Computed values

r²SCAN run on magnesium cobalt chromium sulfide MgCoCrS4 (Imma), neutral chromium-on-cobalt antisite defect, 28-atom cell, from the pure elements (remark: doubtful: it includes the strain energy of another functional's geometry) finished: formation energy E_f = -1.57 eV
r²SCAN run on intermetallic V3Cr3Mn2 (Pmmm), neutral vanadium vacancy (site 2 of 3), 32-atom cell, from the pure elements finished: formation energy E_f = 4.33 eV